Calculated properties

tetragonal Sb2O2Te (I4/mmm) was studied in LDA, where its E_form equals -1.06 eV per atom.

Within PBEsol, Hf2ZrAl6 (P6/mmm) is found to have an E_form of -0.38 eV per atom.

Hf2InC MAX phase (P63/mmc) was studied in SevenNet-0 (machine-learned potential), where its E_form equals -0.75 eV per atom.

Within PBEsol, tetragonal HfPd2Ag (I4/mmm) is found to have an E_form of -0.61 eV per atom.